DFT results

According to HSE06, a neutral nitrogen-site vacancy (site 4 of 4) in monoclinic In3N2As (space group Cm) (36-atom cell) has an electronic density of states near the Fermi level (within about 0.4 eV) of 0.097 states/eV per atom.

According to PBEsol, D024 ZrPt3 has an electronic density of states near the Fermi level (within about 0.4 eV) of 0.215 states/eV per atom.

At the r2SCAN level, orthorhombic RhPtPd2Ga2 (110) (space group Pmc21) (10.8 Å film) shows an average nearest-neighbor distance of 2.490 Å, a film thickness (nucleus to nucleus) of 9.559 Å and a minimum nearest-neighbour distance of 2.426 Å.

According to LDA, Re substituting for Mo (site 3 of 4) in WMo4S8Se2 (space group Cm) (1 in 12) (remark: doubtful) has a net μ_spin per cell of 0.432 μ_B and a largest atomic spin magnetic moment of 0.149 μ_B.